Calculated properties

Calculations on In2 S1 (space group #63) with BEEF-vdW yield an electronic density of states near the Fermi level (within about 0.2 eV) of 0.242 states/eV per atom.

Calculations on Ag1 Ga1 Hg2 Te4 (space group #121) (+2.4% biaxial strain in the (001) plane) with PET-OMAD-S+D3(BJ) (machine-learned potential) yield a volume per atom of 31.3 Å3/atom.

With WC, we obtain for SrCa2Zn3 (space group P4/mmm) a computed E_gap of 0.00 eV.

With GGA-PBEsol, we obtain for Hg4Zn4Se7S (space group P1) a maximum zone-centre vibrational frequency of the computational cell of 301.7 cm⁻¹ and a mixing enthalpy with respect to Pna21 HgZnS2 and Pna21 HgZnSe2 of 1.414 meV/atom.

With PBEsol+SOC, we obtain for Co1 Cu10 Pt1 (space group #12) an electronic density of states near the Fermi level (within about 0.4 eV) of 0.576 states/eV per atom, a maximum local spin moment of 1.377 Bohr magnetons and a maximum absolute m_orb over all atomic sites of 0.134 Bohr magnetons.

With optB88-vdW, we obtain for hexagonal close-packed Ir a frequency of the lowest Γ-point optical mode (negative values denote imaginary frequencies) of 106.5 cm⁻¹.

With DFT-LDA, we obtain for HfGeO4 (space group Pmmm) a computed E_gap of 1.31 eV.

Calculations on Ca2 La1 N2 (space group #12) with HSE12s yield an electronic density of states near the Fermi level (within about 0.4 eV) of 0.147 states/eV per atom.

Calculations on WTe2 (space group C2/m) with rev-vdW-DF2 yield an electronic density of states near the Fermi level (within about 0.2 eV) of 0.235 states/eV per atom and a relative energy E_rel (reference: R3m structure) of -32.34 meV/atom.

With EV93, we obtain for Cs1 H2 Rb1 Se2 (space group #6) an electron band mass of 0.43 mₑ.

Calculations on Cd1 O6 Pt1 Sn2 (space group #65) (at 1.5 GPa) with rev-vdW-DF2 yield an electronic density of states near the Fermi level (within about 0.2 eV) of 0.079 states/eV per atom.

Calculations on Cd4 Hg1 S1 Te4 (space group #160) with HSE06 hybrid DFT yield a computed E_gap of 0.72 eV.

With GGA-PBEsol, we obtain for Br2 F4 Rb2 Se1 (space group #139) (remark: doubtful) a harmonic mean of the directional hole effective masses of 0.672 mₑ.

Calculations on Br1 Cl2 Na1 (space group #166) with GGA-PBEsol yield a crystallographic density D_x of 2.815 g/cm^3, an average nearest-neighbour interatomic distance of 2.599 Å, a unit cell dimension a of 5.546 Å and a mean bond length between the Na site and its 8 nearest neighbours of 3.273 Å.

Calculations on NaRhS2 (space group R-3m) with HSE06 hybrid DFT yield a heat of formation of -0.74 eV/atom.

With GGA-PBEsol, we obtain for Hf2 N1 Si1 (space group #194) (remark: without LO-TO splitting) an ω_max(Γ) of 541 cm⁻¹.